amorphous SiO2 with 4.1 Si-CH3 per nm², surface Si atom (bonded to 3 O, and to O of the adsorbate; 1.5 Å below the adsorbate-free surface's top heavy atom) beside reacted NO (turned into CH3NO (with CH3 from the slab, on Si)), coverage 0.69 per nm² by r²SCAN ΔSCF on r²SCAN+rVV10 geometries (remark: its lab check passed, but had no case like this; one small patch, and a learned potential made the glass; other products may be lower) => EB(Si 2p3/2) (adsorbate-free surface E_vac = 0, calibrated to one experimental line) 108.13 eV, Si 2p3/2 BE shift from the substrate signal 0.04 eV, initial-state part of BE(Si 2p3/2) − BE(substrate Si 2p3/2) -0.03 eV, Si 2p3/2 final-state shift vs. the substrate line 0.07 eV
amorphous-phase Al2O3, θ(F) = 7.2 nm⁻², ligand transfer F* + SiCl3(CH3) → Cl* + SiFCl2(CH3), which hands Cl to a top Al atom (originally bonded to 2 O and 2 F), cell area 1.11 nm² by HSE06-D3(BJ)//r²SCAN+rVV10 (remark: r2SCAN+rVV10 missed its lab check on barriers; a more strongly bound state lies off this path; one patch of a glass that a learned potential made; the barrier may be largely the molecule's release from another site; the surface is metastable, as it has a lower form) => effective barrier including desorption, defined as the largest rise from any state to a later state 0.75 eV
fluorinated monoclinic HfO2(001), with 7.6 bridging F per nm², surface Hf atom (bonded to 4 O and 2 F, and to N of the adsorbate; 0.9 Å below the adsorbate-free surface's top heavy atom) beside reacted trisilylamine (split into H6NSi2 (on Hf) and SiH3 (on O)), coverage 0.95 per nm² by HSE06 ΔSCF on r²SCAN+rVV10 geometries (remark: its lab check passed, but had no case like this; one of several forms of this termination; the surface is metastable, as it has a lower form; other products may be lower; less sure for a transition metal in a compound) => Hf 4f7/2 BE shift from the substrate signal 0.30 eV
ruthenium (0001) bearing a complete H adlayer in the fcc positions, F atom (bonded to C; one of 2 alike) of intact adsorbed CF2, 0.99 nm⁻² coverage by r²SCAN ΔSCF on r²SCAN+rVV10 geometries (remark: not checked against measurements; at best metastable, as a reacted form is lower; a bond of the surface opens) => F 1s binding energy shift relative to F bonded to C in gas-phase CF2 (work function of the adsorbate-free surface added) -4.73 eV, F 1s BE shift, initial-state part (adsorbate-free surface WF added, reference: F bonded to C in gas-phase CF2) -1.38 eV, F 1s BE shift due to final-state effects, referenced to F bound to C in CF2 vapor (WF of the adsorbate-free surface added to the BE) -3.35 eV